First-principles data

monoclinic Mg<sub>2</sub>CdZn<sub>3</sub>O<sub>6</sub> (Cm, monoclinic) by DFT-PBEsol => average distance from Mg to its 4 nearest neighbors 1.960 Å, average distance from Cd to its 4 nearest neighbors 2.167 Å
tetragonal GdC<sub>2</sub> (I4/mmm, tetragonal), (110) face, 7.8 Å film by PET-OMat-S (machine-learned potential) (remark: not the ground state) => E<sub>surf</sub> 0.54 J m-2